Within r2SCAN, La3YCo8P8 (space group P4/mmm) is found to have a maximum spin moment within an atomic sphere of 0.82 Bohr magnetons and a stabilization energy of the best altermagnetic state over the best competing magnetic state of -65 meV per magnetic atom.

PdMn2O6 (space group P-31m) was studied in r²SCAN+U+rVV10, where its maximum spin moment within an atomic sphere equals 2.66 Bohr magnetons.

RhNaRbCl6 (space group P312) was studied in r²SCAN+rVV10, where its maximum spin moment within an atomic sphere equals 0.59 Bohr magnetons.

Gd2PbF8 (space group C2/m) was studied in r2SCAN, where its maximum spin moment within an atomic sphere equals 6.87 Bohr magnetons.